Calculated properties

## Hg₂Ge₂P₃As (C2)
GGA-PBEsol results
volume per atom: 22.8 Å^3/atom